{"compound": "KClF", "space_group": "I4/mmm", "method": "SevenNet-l3i5 (machine-learned potential)", "highest zone-center phonon frequency of the computed cell [cm^-1]": 433.0}
{"compound": "BaLa2Ni", "space_group": "R3m", "method": "DFT-PBEsol", "DOS near EF (about ±0.2 eV) [states/eV per atom]": 1.376, "average Fermi velocity [10⁵ m/s]": 1.783}
{"compound": "Cs2ThBr2Cl3I", "space_group": "Fmm2", "method": "DFT-PBEsol", "ΔEf [eV per atom]": -2.03}
{"compound": "orthorhombic PtTa", "space_group": "Cmcm", "system": "-3% isotropic strain within the (010) plane", "method": "r2SCAN+SOC", "remark": "doubtful", "elastic strain energy [meV per atom]": 40.75}